First-principles data

crystal; system; theory; Hirshfeld charge on Ru [e]; Hirshfeld charge q of the H atom bonded only to the central Ru [e]; Hirshfeld fragment charge of the 1,1,1,5,5,5-hexafluoropentane-2,4-dionato ligand [e]; Hirshfeld charge on each CO ligand [e]
gaseous RuH(hfac)(CO)2; name: dicarbonyl(hexafluoroacetylacetonato)hydridoruthenium; ωB97X-D3(BJ); 0.37; -0.04; -0.30; -0.01